First-principles data

## Cs5CuO2Se (P4/mmm)
r2SCAN+rVV10 results
volume: 35.2 Å³/atom

## Mg6In5Sn (Immm), 119Sn Mössbauer spectrum
r2SCAN results
Sn Mössbauer isomer shift with respect to CaSnO3 or SnO2: 2.35 mm/s
Mössbauer quadrupole splitting of tin: 0.66 mm/s
EFG V_zz (Sn): -7.95 ×10²¹ V/m²
asymmetry parameter η of the Sn EFG tensor: 0.03

## Rb2Cr2NpS6 (C2/m)
HSE06 results
theoretical E_g: 2.45 eV

## ordered Zr0.5Ti0.5Ir (P4/mmm)
r2SCAN results
Zr 4d partial density of states at the Fermi level per eV per Zr atom: 1.03
Ti 3d partial density of states at the Fermi level per eV per Ti atom: 0.57
Ir 5d partial density of states at the Fermi level per eV per Ir atom: 0.29

## ScIr2In (P4/mmm)
r2SCAN results
closest Ir–In contact distance: 2.79 Å
closest Sc–Ir contact distance: 2.79 Å

## Hf2Al6Si (C2/m)
r2SCAN results
shear modulus G: 63.7 GPa
Young's modulus: 159 GPa
transverse contraction ratio: 0.25
mass per unit volume: 5.98 g/cm3
bulk modulus under hydrostatic loading: 106 GPa
elastic anisotropy (universal index): 0.89

## Ca4AgGa (P4/mmm)
r2SCAN results
optical reflectivity R at 450 nm: 53 %
optical reflectivity R at 550 nm: 69 %
optical reflectivity R at 633 nm: 74 %
optical reflectivity R at 650 nm: 76 %

## AgNbS3 (Cmcm)
r2SCAN results
solar absorptance of an opaque sample: 62 %
visible light transmittance of a 10 nm film: 37 %
hyperbolic spectral bandwidth Δ(ħω): 0.00 eV
avg. Im ε_inter for λ from 800 to 2500 nm: 3.2

## SrAgScTe3 (C2/m)
r2SCAN+rVV10 results
conduction-band effective mass: 0.49 m₀

## BaNiB2O5 (P1)
r2SCAN+U results
density of states effective mass for electrons: 15 m₀
effective density of states at the conduction band edge at 300 K: 1.5e+21 cm⁻³
energy of the next same-spin conduction band above the lowest conduction band: 0.46 eV
hole effective mass m_p*: 6.6 m₀
hole DOS mass m_dh: 8.2 m₀
N_v at 300 K: 5.9e+20 cm⁻³

## Ti3Mo2Zn (Cmmm)
r2SCAN results
CIE L*: 81
color coordinate a*: -3
yellowness (b*): 2
C*: 4

## Ti6VSb (Amm2)
r2SCAN results
Ti 3d orbital occupancy per atom: 3.0
occupied Ti 3d band centre relative to E_F: -1.30 eV
V 3d orbital occupancy per atom: 3.8
occupied V 3d band centre relative to E_F: -1.35 eV
Sb 5s orbital occupancy per atom: 1.5
occupied Sb 5s band centre relative to E_F: -10.72 eV